Q: What does RPBE//rev-vdW-DF2 give for the reaction HCOOH* → COOH* + H* on Ru(10-15) precovered with 1.8 PhEt per nm² (1.69 nm² cell, PhEt: ethylbenzene) (remark: the saddle is mainly another motion than the bond's breaking; the top lies below the separated reactants or products)?
A: The reverse reaction barrier with respect to separately adsorbed products is 0.70 eV.

Task: estimate the r2SCAN+rVV10//rev-vdW-DF2 result for the SiH₃Cl* → SiH₃* + Cl* step on Si-terminated NbSi₂(10-12) at a N(CH₃)₂ precoverage of 3.9 nm⁻² (1.53 nm² cell) (remark: the same calculation in rev-vdW-DF2 missed its lab check on clean surfaces' barriers; the surface itself rearranges; the layer rearranges into a higher form than its reference, and a lower one may exist; only an estimate, as no saddle converged).
Answer: reverse reaction barrier with respect to separately adsorbed products 0.98 eV

Q: What does RPBE//rev-vdW-DF2 give for the decomposition of surface-bound H₂O₂ to surface-bound OOH and H on Mo(110) with 4.5 coadsorbed N(CH₃)₂ per nm² (1.12 nm² cell) (remark: the path may rise further; only an estimate, as no saddle converged; further bonds break past the saddle; the top lies below the separated reactants or products)?
A: The reverse reaction barrier with respect to separately adsorbed products is -0.02 eV and the TS energy vs. gas-phase reactant is 0.50 eV.

Task: estimate the r2SCAN+rVV10//rev-vdW-DF2 result for dissociation of adsorbed SiH₂I₂ into SiH₂I* and I* on the Co/Si-terminated (100) surface of CoSi at an I precoverage of 5.1 nm⁻² (1.17 nm² cell) (remark: the same calculation in rev-vdW-DF2 missed its lab check on clean surfaces' barriers; the layer rearranges into a higher form than its reference, and a lower one may exist; the search may have missed a lower arrangement of the layer; only an estimate, as no saddle converged; the slab's lower magnetic state isn't used).
Answer: reverse reaction barrier with respect to separately adsorbed products 0.50 eV

Q: What does RPBE//rev-vdW-DF2 give for the surface reaction SiH₃SiH₂(a) → SiH₃(a) + SiH₂(a) on Si-terminated Mo₃Si(110) with O preadsorbed at 5.9 atoms nm⁻² (1.35 nm² cell) (remark: the layer rearranges into a higher form than its reference, and a lower one may exist)?
A: The reverse reaction barrier with respect to separately adsorbed products is 0.65 eV and the TS energy shift, covered minus clean surface, gas-referenced is 0.37 eV.

Task: estimate the r2SCAN+rVV10//rev-vdW-DF2 result for the reaction RuCl4* + Si* → RuCl3* + SiCl* on Ru/Si-terminated CsCl-type RuSi(110) precovered with 14.4 Si per nm² (0.97 nm² cell) (remark: the same calculation in rev-vdW-DF2 missed its lab check on clean surfaces' barriers; the surface itself rearranges; the layer rearranges into a higher form than its reference, and a lower one may exist; an adsorbed state may be short-lived; only an estimate, as no saddle converged).
Answer: reverse reaction barrier with respect to separately adsorbed products 4.64 eV